According to r2SCAN on r2SCAN+rVV10 geometries, the reaction Si-O + CH3OH → Si-OCH3 + H-O of one molecule with one Si-O bond in amorphous phase of HfSiO4 (attack on Si bonded to 4 O, cleaving one typical 1.62 Å bond to O that bridges 2 Si at 133°) (remark: not checked against measurements; a learned potential made the glass; the search is unsure in glasses with a metal) has an energy of the pre-reaction complex relative to the gas-phase molecule and the bare glass of 1.40 eV.
According to DFT-r2SCAN, an O atom (of a hydroxyl; neighbours Ga at 1.92 Å (which has 5 O), Ga at 1.95 Å (4 O); H at 0.989 Å; 0.99 Å from the defect) at interstitial H (charge +1; as a hydroxyl; nearest metals Ga at 2.4 Å, Ga at 2.4 Å, Ga at 2.4 Å, Ga at 2.5 Å and Ga at 2.9 Å) in non-crystalline Ga-Zn oxide of metal composition Ga:Zn = 5:1 (remark: not checked against measurements; a learned potential made the glass; without the cell's charged background, about 0.2 eV higher per unit of positive charge; with the core hole its sign may differ) has an initial-state O 1s core-level binding energy shift relative to the O average in the defect-free film of 1.12 eV and an initial-state chemical shift of the O 1s XPS binding energy from the same atom's defect-free value of 1.37 eV.
At the optB88-vdW//rev-vdW-DF2 level, an atomic H adsorbate on the Al termination of RuAl(100) after preadsorption of I to an areal density of 5.6 atoms/nm² (slab area 1.07 × 10⁻¹⁴ cm² per cell) (remark: the same calculation in rev-vdW-DF2 missed its lab check on clean surfaces) shows a ΔE_form, H2(g) reference of -0.15 eV and a change in adsorbate binding energy from the clean surface (positive = weakened, negative = strengthened) of 0.10 eV.
According to PBEsol on HSE06 geometries, a pair made of a magnesium-for-aluminum substitution and a germanium-for-aluminum substitution (Mg_Al–Ge_Al) in corundum (Al2O3) (charge +1, spin 1/2, about C1 symmetry, nucleus: Al with 6 O at 1.83 to 2.01 Å, 1.85 Å from the atom with the most spin) (remark: HSE06, which gave the structure, may spread the hole too far; the isotropic part lacks core polarization) has an isotropic ²⁷Al HFCC of -14.6 MHz and a b(²⁷Al) = (A_∥ − A_iso)/2 of 0.41 MHz.
At the r2SCAN+rVV10 level, the etch step (*Si)3SiBr + MeOH(g) → (*Si)3Si(OCH3) + HBr(g) (MeOH replacing Br) on slab of Si(111) whose top-layer atoms are each capped with one Br (simulation box with 1.15 nm² in-plane area) (remark: so low a frequency is only rough) shows a lower bound on the magnitude of the TS imaginary frequency of 119 1/cm.
According to r2SCAN molecular dynamics, a recoiling P atom in GaP in F-43m (bonded to 4 Ga, 144-atom cell at 0 K, kicked along [-0.2 -1 -0.57], 29° from pointing at a bonded neighbour, on a line that passes 1.1 Å from the Ga atom 2.1 Å ahead, one trajectory after a recoil of 20.6 eV) (remark: may be off, as a trajectory didn't conserve energy well) has a ΔE_pot at 436.98 fs (relative to the pristine crystal) of 13.14 eV, a ΔE_pot at 654.2 fs (relative to the pristine crystal) of 10.94 eV and a ΔE_pot at 977.69 fs (relative to the pristine crystal) of 8.44 eV.
At the RPBE at r2SCAN's lattice level, a pair made of interstitial hydrogen and a scandium monovacancy (H_i–V_Sc) in bixbyite Sc2O3 (charge -2, C1 symmetry, local vibrational mode: the highest of 3, mainly a stretch of O-H) (remark: rough, as the stretch pulls hard on its neighbours) shows a vibrational frequency in the harmonic approximation of 3239 1/cm.
At the HSE06 on r2SCAN geometries level, a Ga atom (bonded to 4 O at 1.83 to 1.88 Å) in non-crystalline Ga-Zn oxide of metal composition Ga:Zn = 2:1 (non-defective cell, melt-quench realization 6) (remark: such values missed their lab check; a learned potential made the glass) shows a ⁷¹Ga NMR quadrupolar coupling parameter C_Q of -22.0 MHz.